{"compound": "antiparallel bilayer of Bi2Se3 with its upper layer shifted 5/12 of the cell's long diagonal from AbCaB BaCbA stacking", "system": "sites lettered from the bottom, anions in capitals, AbCaB CbAcB is at 1/3", "method": "r2SCAN+rVV10", "remark": "not checked against measurements", "energy relative to AbCaB CbAcB stacking [meV per unit cell]": 14.83, "interlayer spacing between the facing atomic planes [Å]": 2.969, "electrostatic potential step (vacuum above minus below) [mV]": 7.0}